Computed values

* product complex of the gas-phase ligand exchange Ir(hfac)(CO)2 + BH3 → IrH(CO)2 + BH2OC(CF3)(CHC(CF3)(O)), singlet; hfac: hexafluoroacetylacetonate: ωB97X-D3(BJ) r(Ir–O) of the scissile bond 2.16 Å, MBO(Ir–O) for the bond broken during the reaction 0.39, r(B–H) of the scissile bond 3.56 Å, MBO(B–H) for the bond broken during the reaction 0.00, Ir–H separation for the bond created by the reaction 1.60 Å, Ir-H Mayer bond order (bond formed by the reaction) 0.82